First-principles data

Crystal, Case, Functional, Magnetic moment [Bohr magnetons per atom]
B1 plutonium antimonide, "(001) facet, 12.3 Å film", DFT (PBEsol), 2.5